First-principles data

We ran DFT-PBEsol on hcp lanthanum (P63/mmc) and found that its lattice constant a is 3.666 Å, its lattice constant c is 5.933 Å, its density is 6.679 g/cm³, its mean distance to the nearest neighbour is 3.644 Å, its shortest distance from La to its first shell of neighbours is 3.644 Å and its longest distance from La to its first shell of neighbours is 3.666 Å. As measured, La (α, double hcp, P63/mmc) has a density of 6.146 g/cm³.
When CoCu (P-3m1) is calculated with MACE-MPA-0 (machine-learned potential), the formation energy is 0.06 eV per atom.
We ran DFT (LDA) on TaNbC (P3m1) ((10-10) biaxial strain, ε = +1.5%) (remark: doubtful: the k-mesh, or the interpolation on it, may be too coarse) and found that its density of states within about 0.2 eV of the Fermi level is 0.289 states/eV per atom.
When YCr6Ge6 (P6/mmm) (+1% uniaxial strain parallel to [0001]) is calculated with PET-OMAD-S (machine-learned potential), the energy relative to the unstrained cell is 1.348 meV/atom and the uniaxial stress, positive in tension is 3.154 GPa.
We ran DFT-PBE on ordered In0.5Ga0.5Sb (P3m1) and found that its bulk modulus is 40 GPa.
When CoMnP (P-62m) (initial structure: P-62m) is calculated with DFT (r2SCAN), the density of states within about 0.2 eV of the Fermi level is 0.385 states/eV per atom, the spin polarisation near the Fermi level is -46.43 % and the largest spin moment on one atom is 3.254 μB.
We ran hybrid DFT (HSE06) on B1 lithium chloride ((001) biaxial strain, ε = -2%) and found that its calculated smallest direct gap is 8.087 eV. When unstrained LiCl (rock salt, Fm-3m) is measured, the band gap is 9.4 eV (mostly low-temperature values).
We ran GLLB-SC on ZrPtGe (F-43m) and found that its calculated band gap is 1.56 eV.
When CdBe3S2Se2 (P3m1) is calculated with PET-OMAD-S (machine-learned potential), the lowest optical phonon at the zone centre (negative if imaginary) is 48.97 cm⁻¹.
We ran DFT-PBE on Li6SiCrO8 (Pm) (remark: doubtful) and found that its mean distance from the Cr site to its 4 nearest neighbours is 1.660 Å.
When ordered NbS1.5Se0.5 (P3m1) (P3m1-ordered, unlike-pair fraction 20%) is calculated with DFT (LDA) (remark: doubtful), the density of states within about 0.4 eV of the Fermi level is 0.686 states/eV per atom.
We ran DFT-PBEsol on YGa2N3 (Cm) and found that its lattice constant a is 12.23 Å, its lattice constant b is 3.389 Å, its lattice constant c is 7.991 Å, its density is 5.598 g/cm³, its mean distance to the nearest neighbour is 1.988 Å and its β of the conventional cell is 104.4 °.
When Dy4Ni9Si4P (R-3m) is calculated with DFT-PBE, the volume is 14.3 Å³ per atom.
When Li4AgCl5 (R-3m) is calculated with DFT-PBE, the lattice constant a is 3.691 Å, the lattice constant c is 46.07 Å, the density is 2.868 g/cm³, the mean distance to the nearest neighbour is 2.606 Å, the shortest distance from Li to its first shell of neighbours is 2.580 Å and the longest distance from Li to its first shell of neighbours is 2.593 Å.
We ran DFT-PBEsol on ferruccite (NaBF4) (Cmcm) (+2.4% shear strain between [010] and [001]) (remark: doubtful) and found that its hole mass (harmonic mean over directions) is 6.706 m_e.
We ran DFT-PBEsol on ZrGeN2 (P4/mmm) and found that its lowest optical phonon at the zone centre (negative if imaginary) is -160.5 cm⁻¹.